DFT results

ordered CdSe0.125Te0.875 (space group No. 25), in the unit cell of Hg8SeTe7 by r²SCAN → elastic Debye temperature 163.9 K
ordered Sc0.25In0.5Ga0.25N (space group No. 65) by HSE06 → computed band gap 1.98 eV